First-principles data

With rVV10, we obtain for WMoS3Se (P3m1) an E$_f$ of -0.82 eV/atom. Calculations on CdHgSeTe (R3m) (uniaxial [0001] strain of -0.5%) with PET-OMAD-S (machine-learned potential) yield a strain-induced change in total energy of 0.123 meV/atom and an axial stress under uniaxial loading (tensile positive) of -0.260 GPa. Calculations on CsK$_3$ (Fm$\bar{3}$m) with PW91 yield a calculated bandgap of 0.00 eV. With DFT (PBEsol), we obtain for MgZnSi$_2$N$_4$ (P2$_1$) a calculated bandgap of 3.66 eV. With PET-MAD-S 1.6 (machine-learned potential), we obtain for HfPtSi (F$\bar{4}$3m) a speed of sound (longitudinal, polycrystalline) of 4.703 km/s, a v$_t$ (polycrystal) of 2.382 km/s and a Debye temperature (elastic) of 300.1 K. With DFT (LDA), we obtain for Ge$_2$VSbTe$_5$ (P3m1) (remark: doubtful: it includes the strain energy of another functional's geometry) an E$_f$ of -0.06 eV/atom. With SevenNet-l3i5 (machine-learned potential), we obtain for cubic antiperovskite Ca$_3$SbN a bulk modulus B$_0$ of 53 GPa. Calculations on GaAl$_2$PAs$_2$ (I$\bar{4}$m2) with GW (G0W0 from PBE) yield a calculated bandgap of 2.03 eV. With HSE06@PBE, we obtain for vacancy-ordered double perovskite Cs$_2$TeCl$_6$ (+2% biaxial strain parallel to (001), zero out-of-plane strain) a calculated E$_g$^dir of 3.692 eV. With PBE0@PBE, we obtain for an ultrathin sheet of MoS$_2$ (+1% uniaxial strain along the shortest lattice vector) a calculated bandgap of 2.78 eV. Calculations on NbPtSi2 (Pmmm) with PET-MAD-S 1.6 (machine-learned potential) yield an E$_f$ of -0.51 eV/atom. Calculations on PdCu$_5$Sn$_2$ (Pmm2) with RPBE (remark: doubtful: it includes the strain energy of another functional's geometry) yield an E$_f$ of -0.08 eV/atom. Calculations on Ta$_2$NbCrV$_2$C$_4$ (Pm) with DFT (PBE) yield an E$_f$ of -0.45 eV/atom. With PBE+D3(BJ), we obtain for β-GaSe (P63/mmc) a shear modulus (VRH average) of 18.77 GPa, a Hill Young's modulus E$_H$ of 46.80 GPa, a C$_{11}$ of 92.43 GPa, a C$_{12}$ of 23.79 GPa and a C$_{13}$ of 9.64 GPa. With DFT (PBE), we obtain for RuCoSi$_4$ (R$\bar{3}$m) an E$_f$ of -0.35 eV/atom. Calculations on an ultrathin sheet of PbO (ΔL/L$_0$ = +3% along the in-plane direction orthogonal to a shortest lattice vector, other dimensions clamped) with HSE06@PBE yield a calculated E$_g$^dir of 3.411 eV.